With PBEsol+D3(BJ), we obtain for CdZn3O4 (P4mm) an average DOS within approximately ±0.2 eV of the Fermi level of 0.071 states/eV per atom.

With PBE, we obtain for Cr3MnGaSn (P4mm) (on the lattice of Cr3MnGaAl) an average DOS within approximately ±0.2 eV of the Fermi level of 0.793 states/eV per atom.

Calculations on PdPt2 (P-3m1) (on the lattice of PdNi2) with LDA yield an average DOS within approximately ±0.2 eV of the Fermi level of 1.342 states/eV per atom and an average v_F of 4.476 10⁵ m/s.

With PBEsol, we obtain for rhombohedral trinickel diselenide (-1.5% biaxial strain parallel to (0001), zero out-of-plane strain) an average DOS within approximately ±0.2 eV of the Fermi level of 0.388 states/eV per atom, an E(ε) − E(0) of 7.285 meV/atom and a half-trace of the in-plane stress tensor (compression negative) of -5.378 GPa.

With r2SCAN, we obtain for a sheet of VWS2Se2 (on the lattice of NbWS2Se2) (remark: doubtful: the average over energy may be far from the value at the Fermi level itself, and can even change the other way) an average DOS within approximately ±0.2 eV of the Fermi level of 0.425 states/eV per atom.

With PBEsol, we obtain for CoPtSi2 (P21) an average DOS within approximately ±0.2 eV of the Fermi level of 0.399 states/eV per atom.

With LDA, we obtain for δ-Pd2Al3 (P-3m1) an average DOS within approximately ±0.2 eV of the Fermi level of 0.232 states/eV per atom.

Calculations on AgCuAu (I4mm) (at 16 GPa) with LAK yield an average DOS within approximately ±0.2 eV of the Fermi level of 0.249 states/eV per atom and an average v_F of 11.21 10⁵ m/s.

Calculations on TiNbAl4 (Amm2) with PW91 yield an average DOS within approximately ±0.2 eV of the Fermi level of 0.640 states/eV per atom.

Calculations on a free-standing 2D crystal of SnZrSe2Te2 (-1.2% equibiaxial in-plane strain) with PBEsol (remark: doubtful) yield an average DOS within approximately ±0.2 eV of the Fermi level of 0.214 states/eV per atom.

With PBEsol, we obtain for Ba2HfTiTe6 (P-3m1) (at 3 GPa) an average DOS within approximately ±0.2 eV of the Fermi level of 0.439 states/eV per atom.

Calculations on AgCu2Ga (P4/mmm) (biaxial ε_∥ = +1%, (001) plane) with r2SCAN+D4 yield an average DOS within approximately ±0.2 eV of the Fermi level of 0.254 states/eV per atom and an average v_F of 11.05 10⁵ m/s.

Calculations on ZrNb2N3 (P-3m1) with r2SCAN yield an average DOS within approximately ±0.2 eV of the Fermi level of 0.429 states/eV per atom.

With PBEsol, we obtain for HfAu2 (I4/mmm) an average DOS within approximately ±0.2 eV of the Fermi level of 0.478 states/eV per atom, an average v_F of 3.095 10⁵ m/s, a direction-averaged Drude plasma frequency of 2.956 eV, an in-plane Drude plasma frequency of 3.113 eV, a Drude plasma energy ħω_p along the c axis of 2.615 eV and a ρ_0λ averaged over transport directions of 22.32 10⁻¹⁶ Ω m².

Calculations on HfTi2Si2 (I4/mmm) with PBEsol yield an average DOS within approximately ±0.2 eV of the Fermi level of 0.684 states/eV per atom.

Calculations on Na3In (Fm-3m) with LDA yield an average DOS within approximately ±0.2 eV of the Fermi level of 0.540 states/eV per atom and an average v_F of 6.610 10⁵ m/s.